Hg3Zn2SeTe4 (Imm2), (010) slab, 8.9 Å thick
functional: HSE06
CBM depth below vacuum: 3.96 eV

Pd12Zn3Bi (P4/mmm)
functional: r²SCAN
cell length a: 3.997 Å
c lattice constant: 15.22 Å

ScPdP (Pnma), (010) slab, 7.6 Å thick
functional: MVS
CBM depth below vacuum: 3.72 eV

InNiO3 (Pnma), (001) slab, 7.6 Å thick
functional: r²SCAN
magnetic moment: 0.20 μ_B/atom

SnZnO2 (P-1), (001) surface, 13.3 Å film
functional: HSE06
VBM depth below vacuum: 5.76 eV

La6In2NF (Fm-3m), substitutional Ge impurity at the In site, site fraction 1/8
functional: HSE06
average DOS within approximately ±0.4 eV of the Fermi level: 0.566 states/eV per atom

NiCu3 (R-3m), (11-20) surface, 6.2 Å film
functional: PET-OMat-S (machine-learned potential)
specific surface energy: 1.91 J/m2

In5AlAs5Sb (P3m1), neutral vacant As site (site 5 of 5), 36-atom cell, μi = μi(pure element)
functional: PET-OMat-S (machine-learned potential)
ΔEf: 2.44 eV

Pt3Cu4 (R3m), (11-20) slab, 6.7 Å thick
functional: r²SCAN
specific surface energy: 2.00 J/m2

Ca2MgPAs (Cmc21), neutral P vacancy, 30-atom cell, from the pure elements
functional: r²SCAN
ΔEf: 4.15 eV

Ga3Bi (P63/mmc), (0001) slab, 11.5 Å thick
functional: PET-OMat-S (machine-learned potential)
specific surface energy: 0.34 J/m2

IrNiCu4 (P4/mmm), (101) surface, 10.1 Å film
functional: HSE06
remark: doubtful: it includes the strain energy of another functional's geometry
specific surface energy: 1.78 J/m2

CaBi (P4/mmm), (110) slab, 10.5 Å thick
functional: HSE06
remark: doubtful
average DOS within approximately ±0.2 eV of the Fermi level: 0.211 states/eV per atom

Ta3Ag2 (Fmmm)
functional: SevenNet-l3i5 (machine-learned potential)
isotropic shear modulus μ (Hill approximation): 39.43 GPa
modulus of elasticity (Hill average): 107.8 GPa
elastic stiffness constant C11: 171.3 GPa
elastic stiffness constant C12: 138.0 GPa
elastic stiffness constant C13: 116.9 GPa
elastic stiffness constant C33: 146.0 GPa

H6Cu3ZnO6Cl2 (P-3m1), neutral vacant O site, 36-atom cell, μi = μi(pure element)
functional: r²SCAN
ΔEf: 3.38 eV

YAlO3 (Pnma), (001) surface, 10.3 Å film
functional: optB88-vdW
remark: doubtful: it includes the strain energy of another functional's geometry
specific surface energy: 1.90 J/m2